With DFT-r2SCAN, we obtain for V3Cr6Mo3Ge4 (space group P1) an average bond length from V to its 14 closest atoms of 2.726 Å.
With DFT-r2SCAN, we obtain for Nb5VMoMn (space group Amm2) an average bond length from V to its 14 closest atoms of 2.948 Å.
Calculations on Zr₂V₃IrGa₂ (space group No. 44) with DFT-r2SCAN (remark: doubtful) yield an average bond length from V to its 14 closest atoms of 2.940 Å.